First-principles data

Ce1 Fr1 S2 (space group R-3m) | r²SCAN+rVV10 | magnetic polarization J: 0.090 T
Mg1 Sc8 (space group Fmmm) | r²SCAN | magnetic polarization J: 0.025 T | P(EF): -12 %
Ba2 O6 Ru1 Zn1 (space group Fm-3m) | r²SCAN | magnetic polarization J: 0.18 T | P(EF): 100 %
RbEuO2 (space group R-3m) | r²SCAN | magnetic polarization J: 0.97 T
Cl6 Ga1 Ti1 Tl2 (space group P-1) | r²SCAN+U+rVV10 | magnetic polarization J: 0.043 T
Co4NiRh2Pt2 (space group C2/m) | r²SCAN | magnetic polarization J: 1.18 T | P(EF): -63 %
Co3 Cu2 Mn1 O8 (space group P213) | r²SCAN+U | magnetic polarization J: 0.17 T
Co1 Mn3 Ti2 (space group R-3m) | r²SCAN | magnetic polarization J: 1.00 T | P(EF): -30 %
Cr1 O16 Rh3 Sr8 (space group I-42m) | r²SCAN | magnetic polarization J: 0.031 T | P(EF): -100 %
Ba1 La2 N4 V1 (space group Cmcm) | r²SCAN | magnetic polarization J: 0.034 T | P(EF): 38 %
Al2 V3 W3 (space group R32) | r²SCAN | magnetic polarization J: 0.086 T | P(EF): -38 %
Np3 O9 Rb1 (space group Pm) | r²SCAN | magnetic polarization J: 0.10 T